{"formula": "TiO2-terminated (001) surface of tetragonal SrTiO3, bare before adsorbing 5.0 HBr per nm²", "case": "1.21 nm^2 surface supercell", "xc": "r2SCAN+rVV10", "remark": "a rebuilt layer, which a real surface needn't reach", "change in the vacuum level from the unmodified surface, with potentials aligned deep in the slab [eV]": 1.31}
{"formula": "Ge(100)-(2×1), with one H on each dimer atom, after adsorbing 1.6 HF per nm²", "case": "1.28 nm² cell", "xc": "r2SCAN+rVV10", "remark": "a rebuilt layer, which a real surface needn't reach; this method missed its lab check on level shifts", "change in the vacuum level from the unmodified surface, with potentials aligned deep in the slab [eV]": 0.36}
{"formula": "initially bare Si(100), with buckled dimers (p(2×2)), after adsorbing 13.5 I per nm²", "case": "1.18 nm² cell", "xc": "r2SCAN+rVV10", "remark": "a rebuilt layer, which a real surface needn't reach; this method missed its lab check on level shifts", "change in the vacuum level from the unmodified surface, with potentials aligned deep in the slab [eV]": 0.59}